We ran r2SCAN on Cs2Pt(IO3)6 (space group R-3, no. 148) and found that its mean Bader charge (Cs) is 0.91 e, its mean Bader charge (Pt) is 1.73 e, its mean Bader charge (I) is 2.67 e and its mean Bader charge (O) is -1.09 e.
When Ba2GdNpO6 (space group Fm-3m, no. 225) is calculated with r2SCAN+U, the mean Bader charge (Ba) is 1.60 e, the mean Bader charge (Gd) is 2.12 e, the mean Bader charge (Np) is 2.64 e and the mean Bader charge (O) is -1.33 e.
We ran r2SCAN on ordered Ba0.5Sr0.5CO3 (space group C2/c, no. 15) and found that its mean Bader charge (Ba) is 1.68 e, its mean Bader charge (Sr) is 1.70 e, its mean Bader charge (C) is 2.34 e and its mean Bader charge (O) is -1.34 e.
When Cu5Au7 (space group C2/m, no. 12) is calculated with r2SCAN, the mean Bader charge (Cu) is 0.30 e and the mean Bader charge (Au) is -0.22 e.
When Yb2GeS4 (space group P21/m) is calculated with r2SCAN, the mean Bader charge (Yb) is 1.58 e, the mean Bader charge (Ge) is 1.36 e and the mean Bader charge (S) is -1.13 e.
When MgTiZn6 (space group P4/mmm, no. 123) is calculated with r2SCAN, the mean Bader charge (Mg) is 1.59 e, the mean Bader charge (Ti) is 1.21 e and the mean Bader charge (Zn) is -0.47 e.
When La4Rh4O11 (space group Pm, no. 6) is calculated with r2SCAN, the mean Bader charge (La) is 2.11 e, the mean Bader charge (Rh) is 1.08 e and the mean Bader charge (O) is -1.16 e.
We ran r2SCAN on Y12InGa6 (space group Im-3, no. 204) and found that its mean Bader charge (Y) is 1.26 e, its mean Bader charge (In) is -2.66 e and its mean Bader charge (Ga) is -1.89 e.